Formula & System & Theory & Remark & Result \\
\hline
SiGe (space group F-43m) doped with S to 1.5×10²¹ cm⁻³ (6.25% substitution of Si) & long-range-ordered alloy, periodic impurities in the neutral charge state, lattice vectors from r2SCAN before doping, defect point group -43m, SOC off & LAK on r2SCAN geometries & not checked against measurements; another form is close in energy, and other methods may prefer it; its carriers are neither clearly free nor bound & calculated mean energy of the impurity band in the gap (above the valence band edge) 1.05 eV; calculated bottom of the impurity band in the gap (above the valence band edge) 0.54 eV; calculated top of the impurity band in the gap (above the valence band edge) 1.25 eV; filling of the impurity band in the gap 99 %; share on S of the impurity band in the gap 13 %; share on S's neighbors of the impurity band in the gap 44 % \\
P-4m2 Si$_{3}$Ge with 3.8×10²⁰ Tl atoms/cm³ occupying 1.04% of the Si positions & ordered-alloy crystal, periodically repeated neutral dopant, C2v site next to 2 Si and 2 Ge, fixed undoped r2SCAN cell, no spin–orbit coupling & LAK on r2SCAN geometries & not checked against measurements; another form is close in energy, and other methods may prefer it; its carriers are neither clearly free nor bound; the valence band edge is ill-defined & calculated mean energy of the impurity band in the gap (above the valence band edge) 0.07 eV; calculated bottom of the impurity band in the gap (above the valence band edge) -0.03 eV; calculated top of the impurity band in the gap (above the valence band edge) 0.25 eV; filling of the impurity band in the gap 62 %; share on Tl of the impurity band in the gap 11 %; share on Tl's neighbors of the impurity band in the gap 22 % \\
cerium-doped GeO$_{2}$ in the rutile (P42/mnm) structure (Ce on 2.08% of Ge sites, 7.5×10²⁰ Ce atoms per cm³) & periodic charge-neutral dopants, lattice of the undoped crystal from r2SCAN, site point group mmm, no spin-orbit coupling & LAK on r2SCAN geometries & not checked against measurements; another form is close in energy, and other methods may prefer it & calculated mean energy of the impurity band in the gap (above the valence band edge) 2.66 eV; calculated bottom of the impurity band in the gap (above the valence band edge) 2.66 eV; calculated top of the impurity band in the gap (above the valence band edge) 2.66 eV; filling of the impurity band in the gap 0.0 %; share on Ce of the impurity band in the gap 99 %; share on Ce's neighbors of the impurity band in the gap 0.0 % \\
GaP (F-43m) with O on 1.56% of the P sites (3.9×10²⁰ cm⁻³) & periodic array of neutral dopants, at the undoped r2SCAN lattice, no spin-orbit coupling & LAK on r2SCAN geometries & not checked against measurements & calculated mean energy of the impurity band in the gap (above the valence band edge) 1.54 eV; calculated bottom of the impurity band in the gap (above the valence band edge) 1.15 eV; calculated top of the impurity band in the gap (above the valence band edge) 1.65 eV; filling of the impurity band in the gap 50 %; share on O of the impurity band in the gap 8 %; share on O's neighbors of the impurity band in the gap 39 % \\
2H-MoTe2 (P63/mmc) with As on 6.25% of the Te sites (1.6×10²¹ cm⁻³) & bulk layered crystal, periodic array of neutral dopants, at the undoped r2SCAN+rVV10 lattice, no spin-orbit coupling & LAK on r2SCAN+rVV10 geometries & not checked against measurements; its carriers are neither clearly free nor bound; the valence band edge is ill-defined & calculated mean energy of the impurity band in the gap (above the valence band edge) 0.07 eV; calculated bottom of the impurity band in the gap (above the valence band edge) -0.23 eV; calculated top of the impurity band in the gap (above the valence band edge) 0.44 eV; filling of the impurity band in the gap 50 %; share on As of the impurity band in the gap 8 %; share on As's neighbors of the impurity band in the gap 49 % \\
MgZnO2 (Pmc21) with Hf on 12.5% of the Zn sites (2.6×10²¹ cm⁻³) & ordered alloy, periodic array of neutral dopants, at the undoped r2SCAN lattice, no spin-orbit coupling & TASK on r2SCAN geometries & not checked against measurements; the host is distorted throughout the cell & calculated mean energy of the impurity band in the gap (above the valence band edge) 2.88 eV; calculated bottom of the impurity band in the gap (above the valence band edge) 2.43 eV; calculated top of the impurity band in the gap (above the valence band edge) 3.06 eV; filling of the impurity band in the gap 100 %; share on Hf of the impurity band in the gap 2 %; share on Hf's neighbors of the impurity band in the gap 1 % \\
rhombohedral (R3m) InGaZnO$_{4}$ in which 1.56% of the O is replaced by Se ([Se] = 7.7×10²⁰ cm⁻³) & Ga, Zn in separate layers, ordered array of neutral dopants, site adjacent to 1 Ga and 3 Zn atoms, undoped-host r2SCAN cell, site point group 3m, SOC off & TASK on r2SCAN geometries & not checked against measurements; another form is close in energy, and other methods may prefer it; the valence band edge is ill-defined & calculated mean energy of the impurity band in the gap (above the valence band edge) 0.31 eV; calculated bottom of the impurity band in the gap (above the valence band edge) 0.14 eV; calculated top of the impurity band in the gap (above the valence band edge) 0.43 eV; filling of the impurity band in the gap 100 %; share on Se of the impurity band in the gap 32 %; share on Se's neighbors of the impurity band in the gap 18 % \\
chlorine-doped InP (F-43m) with a dopant concentration of 6.1×10²⁰ atoms/cm³ (3.12% of the phosphorus replaced) & periodic array of neutral dopants, at the undoped r2SCAN+rVV10 lattice, site symmetry m, no spin-orbit coupling & r2SCAN meta-GGA & not checked against measurements; the host is distorted throughout the cell & calculated mean energy of the impurity band in the gap (above the valence band edge) 0.21 eV; calculated bottom of the impurity band in the gap (above the valence band edge) 0.14 eV; calculated top of the impurity band in the gap (above the valence band edge) 0.25 eV; filling of the impurity band in the gap 100 %; share on Cl of the impurity band in the gap 9 %; share on Cl's neighbors of the impurity band in the gap 34 % \\